Simulation summary

r2SCAN run on tetragonal Ba2SrSi in I-4, tetragonal finished: formation energy = -0.24 eV per atom
r2SCAN+rVV10 run on AgAuBr4 in I4/mcm finished: formation energy = -0.23 eV per atom
r2SCAN run on CuAl2-type FeGe2 finished: formation energy = 0.10 eV per atom
r2SCAN run on tetragonal Ba2Rh2Si2Bi in I4/mmm, tetragonal finished: formation energy = -0.94 eV per atom
BEEF-vdW run on TiRe2Si in Fm-3m finished: formation energy = -0.29 eV per atom
r2SCAN+rVV10 run on monoclinic K5V3F20 in P2_1/c, monoclinic finished: formation energy = -3.08 eV per atom
PBEsol run on Au2Zn2Sn in I4/mmm finished: formation energy = -0.16 eV per atom
r2SCAN run on cubic Sr3TlN in Pm-3m, cubic finished: formation energy = -0.60 eV per atom
r2SCAN+rVV10 run on LiSb5S8 in P-1 finished: formation energy = -0.45 eV per atom
r2SCAN run on hexagonal BaYbIn2Pb2 in P-6m2, hexagonal finished: formation energy = -0.58 eV per atom
r2SCAN run on cubic Pd3Ag5Cd8 in Pm-3m, cubic finished: formation energy = -0.21 eV per atom
r2SCAN run on tetragonal Rb2KScF6 finished: formation energy = -3.57 eV per atom
r2SCAN+rVV10 run on cubic In3TaSe4 in I-43m, cubic finished: formation energy = -0.53 eV per atom
r2SCAN run on cubic TaNb6Bi in Pm-3, cubic finished: formation energy = -0.05 eV per atom
r2SCAN run on Na3BiO3 in I-43m finished: formation energy = -1.56 eV per atom
r2SCAN+rVV10 run on trigonal Ba2C6As in P-3m1, trigonal finished: formation energy = -0.44 eV per atom
r2SCAN run on K3AlAs2O6 in P-3m1 finished: formation energy = -1.97 eV per atom
r2SCAN run on tetragonal Ca3TlH4 in P4/mmm, tetragonal finished: formation energy = -0.60 eV per atom
HSE06 run on orthorhombic Ba2CdAs2 in Cmc2_1, orthorhombic finished: formation energy = -1.09 eV per atom
r2SCAN run on tetragonal LuZrCN in P4/mmm, tetragonal finished: formation energy = -1.48 eV per atom
r2SCAN+rVV10 run on trigonal PdPt2S6 in P-3m1, trigonal finished: formation energy = -0.38 eV per atom
PBEsol run on hexagonal HfNiSiH in P-6m2, hexagonal finished: formation energy = -0.72 eV per atom
r2SCAN run on cubic LiSn3 in Pm-3m, cubic finished: formation energy = -0.05 eV per atom
r2SCAN+rVV10 run on orthorhombic Li4Ba3Sb4 in Immm, orthorhombic finished: formation energy = -1.07 eV per atom